formula; space group; system; theory; remark; ħω_p of the lowest plasmon (most conductive polarisation or polarisation average) [eV]
Ti4Si2N7; P-3m1, #164; -; r²SCAN, for the best-conducting or the mean polarisation; -; 1.99
Hf18MgLi5N24; P-3m1, #164; -; r²SCAN, for the best-conducting or the mean polarisation; -; 1.98
Au6Ge5S9; P222_1, #17; wavelength: 555, thickness: 200; r²SCAN+rVV10, for the best-conducting or the mean polarisation; above a zero of ε1 at 1.36 eV that is too damped to count; 16.59
Hf2MgLuN4; Imma, #74; wavelength: 633, thickness: 10; PBEsol, for the best-conducting or the mean polarisation; -; 1.76
GaMg3N; Pm-3m, #221; -; r²SCAN, for the best-conducting or the mean polarisation; above a zero of ε1 at 2.77 eV that is too damped to count; 12.17
La2Ca2Li12Te3; P4/nmm, #129; -; r²SCAN, for the best-conducting or the mean polarisation; -; 2.80
Al11Cu5Li16; F-43m, #216; wavelength: 633, thickness: 10; PBEsol, for the best-conducting or the mean polarisation; -; 2.01
ZnBaSbP; P4/nmm, #129; -; r²SCAN, for the best-conducting or the mean polarisation; above a zero of ε1 at 2.12 eV that is too damped to count; 12.65
Zr3CaN4; Pm-3m, #221; -; r²SCAN, for the best-conducting or the mean polarisation; -; 2.24
YB4; P4/mbm; -; r²SCAN, for the best-conducting or the mean polarisation; -; 2.28
Al6Ga; Pbcm, #57; -; r²SCAN, for the best-conducting or the mean polarisation; -; 15.13
Na3Zr4Se7; C2/m; -; r²SCAN, for the best-conducting or the mean polarisation; above a zero of ε1 at 1.27 eV that is too damped to count; 17.88
Zr3CrSc3MgN8; R-3m, #166; wavelength: 633, thickness: 10; r²SCAN, for the best-conducting or the mean polarisation; -; 1.73
Bi3Ba4SiO12; R-3, #148; wavelength: 555, thickness: 200; r²SCAN, for the best-conducting or the mean polarisation; -; 0.91
Ga3Co2Mn; P4/mmm, #123; -; r²SCAN, for the best-conducting or the mean polarisation; above a zero of ε1 at 1.60 eV that is too damped to count; 18.21
Mo2V2LaBa3O12; Pn-3m, #224; wavelength: 555, thickness: 200; r²SCAN, for the best-conducting or the mean polarisation; above a zero of ε1 at 0.49 eV that is too damped to count; 1.99
Al3Zr5C; P6_3/mcm, #193; -; r²SCAN, for the best-conducting or the mean polarisation; above a zero of ε1 at 1.18 eV that is too damped to count; 16.25
IrLaCa3; P4/mmm, #123; -; r²SCAN, for the best-conducting or the mean polarisation; above a zero of ε1 at 0.60 eV that is too damped to count; 10.82
Mg13Ti5O12N6; C2/m; -; r²SCAN, for the best-conducting or the mean polarisation; -; 1.81
YLaB4C4; P4/mbm, #127; -; r²SCAN, for the best-conducting or the mean polarisation; -; 1.59
Tm3S4; I4/mmm, #139; -; r²SCAN+rVV10, for the best-conducting or the mean polarisation; -; 1.71
CuSc2Li; F-43m, #216; -; r²SCAN, for the best-conducting or the mean polarisation; above a zero of ε1 at 3.48 eV that is too damped to count; 7.16
Sc3LiO3; Pm-3m, #221; -; r²SCAN, for the best-conducting or the mean polarisation; above a zero of ε1 at 1.41 eV that is too damped to count; 12.25
Al22Cu10Li29Na3; I-43m, #217; -; r²SCAN, for the best-conducting or the mean polarisation; -; 2.10